With GGA-PBEsol, we obtain for neutral Vac_Pt in PtRh [#129] (32-atom simulation cell) an electronic density of states near the Fermi level (within about 0.4 eV) of 1.483 states/eV per atom. With TASK, we obtain for neutral S_Bi in Bi4SY5 [#87] (30-atom simulation cell) an electronic density of states near the Fermi level (within about 0.4 eV) of 0.275 states/eV per atom. Calculations on V6CuP [P3] with HSE yield an electronic density of states near the Fermi level (within about 0.4 eV) of 0.747 states/eV per atom. Calculations on Hf3MgN4 [#221] with r²SCAN yield an electronic density of states near the Fermi level (within about 0.4 eV) of 0.165 states/eV per atom. Calculations on a neutral Zn interstitial in Sr2ZnGa4Ge3 [P-4m2] (40-atom cell) with SOGGA yield an electronic density of states near the Fermi level (within about 0.4 eV) of 0.331 states/eV per atom. With SOGGA, we obtain for Rh_Ti in C54 Si2Ti [#70] (doped with 6.25% rhodium) an electronic density of states near the Fermi level (within about 0.4 eV) of 0.339 states/eV per atom. With r²SCAN, we obtain for Cd substituting for Pb in Ba3ScPb2O9 [P-3m1] (1 in 4) an electronic density of states near the Fermi level (within about 0.4 eV) of 0.708 states/eV per atom. Calculations on neutral H_i in Cu5Mg [#155] (24-atom simulation cell) with r²SCAN yield an electronic density of states near the Fermi level (within about 0.4 eV) of 0.269 states/eV per atom. With rVV10, we obtain for Mo3ReS6Te2 [#25] an electronic density of states near the Fermi level (within about 0.4 eV) of 0.304 states/eV per atom, a Hill shear modulus of 29.66 GPa, a Hill-averaged Young's modulus of 73.81 GPa and a Hill-averaged Poisson ratio of 0.244. With HSE, we obtain for V5RuGa2 [P-4m2] an electronic density of states near the Fermi level (within about 0.4 eV) of 0.690 states/eV per atom. With GGA-PBEsol, we obtain for P_N (site 3 of 3) in HfN6Ta5 [#164] (1 in every 24 substituted) an electronic density of states near the Fermi level (within about 0.4 eV) of 0.313 states/eV per atom. With HSE, we obtain for Cu_Rh in Rh3Ti [#221] (doped with 4.17% copper) an electronic density of states near the Fermi level (within about 0.4 eV) of 0.545 states/eV per atom. Calculations on As_Si (next to 3 Ge, 2 Si and 5 W) in ordered WGe0.75Si1.25 [#38] (1 in every 15 substituted) with rev-vdW-DF2 yield an electronic density of states near the Fermi level (within about 0.4 eV) of 0.195 states/eV per atom. Calculations on neutral Vac_O in Co2LiO4 spinel (28-atom simulation cell) with r2SCAN+rVV10 yield an electronic density of states near the Fermi level (within about 0.4 eV) of 0.588 states/eV per atom, a degree of spin polarisation around EF of -53.44 %, a M_tot per cell of 3.978 μB and a largest local spin magnetic moment μ_spin of 1.304 μB. With r²SCAN, we obtain for a neutral O interstitial in Hf6NbC7 [R-3m] (42-atom cell) an electronic density of states near the Fermi level (within about 0.4 eV) of 0.180 states/eV per atom. Calculations on a neutral Al vacancy in ZrAuAl2 [P4/mmm] (32-atom cell) with r2SCAN+D3(BJ)+SOC yield an electronic density of states near the Fermi level (within about 0.4 eV) of 0.403 states/eV per atom. With r2SCAN+SOC, we obtain for Ag2Mg3Sr [#191] an electronic density of states near the Fermi level (within about 0.4 eV) of 0.487 states/eV per atom. With GGA-PBEsol, we obtain for neutral Ga_La in GaLaNPt [#129] (32-atom simulation cell) an electronic density of states near the Fermi level (within about 0.4 eV) of 0.334 states/eV per atom. Calculations on a neutral Pt-on-Se antisite (site 2 of 3) in Pt5S5Se3Te2 [P3m1] (45-atom cell) with rev-vdW-DF2 yield an electronic density of states near the Fermi level (within about 0.4 eV) of 0.290 states/eV per atom. With MS0, we obtain for MoSi2-type AlCr2 an electronic density of states near the Fermi level (within about 0.4 eV) of 0.629 states/eV per atom. Calculations on Mn_Re in Br6KRe [#148] (1 in every 4 substituted) with SCAN+rVV10 (remark: doubtful: the average over energy may be far from the value at the Fermi level itself, and can even change the other way) yield an electronic density of states near the Fermi level (within about 0.4 eV) of 0.563 states/eV per atom and a degree of spin polarisation around EF of 51.27 %. With r²SCAN, we obtain for Ge_C in B2CNi2Yb [#139] (1 in every 5 substituted) (remark: doubtful) an electronic density of states near the Fermi level (within about 0.4 eV) of 1.499 states/eV per atom. With r²SCAN, we obtain for Bi_Ge (next to 3 Hf and 6 Ru) in GeHfRu [#9] (1 in every 12 substituted) an electronic density of states near the Fermi level (within about 0.4 eV) of 0.330 states/eV per atom. Calculations on Ga_Si (site 1 of 4) in CGe5Si4 [#44] (1 in every 20 substituted) with r²SCAN yield an electronic density of states near the Fermi level (within about 0.4 eV) of 0.093 states/eV per atom. With v2-sregTM, we obtain for Al substituting for B in Ni2B [I4/mcm] (6.25% Al) an electronic density of states near the Fermi level (within about 0.4 eV) of 0.664 states/eV per atom. Calculations on Au3Ba2Ga4Pd [#115] with BEEF-vdW yield an electronic density of states near the Fermi level (within about 0.4 eV) of 0.525 states/eV per atom. Calculations on N3W2 [#8] with r2SCAN+SOC (remark: doubtful: the average over energy may be far from the value at the Fermi level itself, and can even change the other way) yield an electronic density of states near the Fermi level (within about 0.4 eV) of 0.086 states/eV per atom. With r²SCAN, we obtain for a neutral Fe-on-P antisite (9-fold site) in ZrFe6P4 [P-6m2] (33-atom cell) an electronic density of states near the Fermi level (within about 0.4 eV) of 0.621 states/eV per atom. With MGGAC, we obtain for neutral Hf_Zr (site 1 of 5) in HfZn3Zr12 [#123] (32-atom simulation cell) an electronic density of states near the Fermi level (within about 0.4 eV) of 0.944 states/eV per atom. With r²SCAN, we obtain for La4PdSn3 [#25] an electronic density of states near the Fermi level (within about 0.4 eV) of 0.797 states/eV per atom. Calculations on Fe_Rh (site 1 of 2) in MoRh2 [#62] (1 in every 16 substituted) with r²SCAN yield an electronic density of states near the Fermi level (within about 0.4 eV) of 0.647 states/eV per atom. With GGA-PBEsol, we obtain for O substituting for N (next to 4 Hf and 2 Zr) in HfZr3TiN5 [I4mm] (1 in 25) an electronic density of states near the Fermi level (within about 0.4 eV) of 0.365 states/eV per atom.